Computed values

crystal; space group; system; expt.; method; remark; result
CF2OS; P21/c; -; -; HSE06+BSE; doubtful: the result may have an error that comes from the set-up or the analysis; excitation energy of the lowest-lying bright excitonic state 3.936 eV
hexagonal Gd2O3; P-3m1; -; Gd2O3 (Ia-3): refractive index 1.96 (single crystal, median index); HSE06+BSE; doubtful: the k-points may have missed a band edge, or a crossing of bands; "excitation energy of the lowest-lying bright excitonic state 5.279 eV; refractive index at λ = 589 nm from the Bethe–Salpeter equation 2.098"
chlorine (Cl); Cmce, orthorhombic; +2.25% strain applied along the [100] axis; -; G0W0+BSE; doubtful: the step to a band edge, which was taken from another method's bands, may not hold here; "excitation energy of the lowest-lying bright excitonic state 5.859 eV; refractive index at λ = 589 nm from the Bethe–Salpeter equation 1.612"